a-In–Ga–Zn–O with cation ratio In:Ga:Zn = 2:1:3, O atom (bonded to 1 In and 2 Ga; to 2 In and 2 Ga without the defect; 3.28 Å from the defect) at an O vacancy holding one H (charge -1; as H on metal; the missing O was bonded to 2 In, 1 Ga and 1 Zn; nearest metals In at 2.1 Å, Zn at 2.1 Å, Ga at 2.1 Å, In at 2.2 Å and Zn at 3.3 Å)
functional: r²SCAN
remark: not checked against measurements; a learned potential made the glass; metals trap two of the electrons, and in HSE06 such forms are almost never as stable as charge +1; includes a lasting rearrangement of the glass; without the cell's charged background, about 0.2 eV higher per unit of positive charge; with the core hole its sign may differ
O 1s binding energy shift in the initial-state approximation, relative to the O mean in the pristine film: -0.43 eV
defect-induced initial-state shift in the O 1s binding energy of the same atom: -0.21 eV